Cu3Be2B3Te8 (space group P-4), interstitial H by a hydrogen-like model (on r2SCAN+rVV10's band mass) (remark: a hydrogen-like estimate) => acceptor transition level of the defect above the valence band maximum (HSE06) 0.05 eV, deepest defect transition level measured from the nearer of the VBM and CBM (HSE06) 0.05 eV
Li₆O(AsO₄)Cl (space group F-43m, no. 216) by DFT-HSE06 => calculated E_g^dir 5.87 eV
KBa₂CrTa₂O₉ (space group P-3m1, no. 164) by DFT-r2SCAN => cell volume per atom 13 Å³ per atom
GdGa₂ (space group P6/mmm, no. 191) by r2SCAN, by a search for non-collinear orders => net moment μ_net with unconstrained spin directions 0.00 μB per formula unit
Li₂CaMgAl₂N₄ (space group P-1, no. 2) by DFT-r2SCAN => formation energy per atom -1.1 eV atom⁻¹
CdI2-type MnO₂, (0001) face, slab: large by the study of adsorption in HSE06+D4 (starting from r2SCAN's structures) => E_ads(H) from HSE06+D4 -0.98 eV
TaW₂Mo (space group Fm-3m, no. 225), (1 1 0) face by DFT-r2SCAN => WF 4.7 eV
KMgBi (space group P63/mmc) by DFT-r2SCAN => cell volume per atom 37 Å³ per atom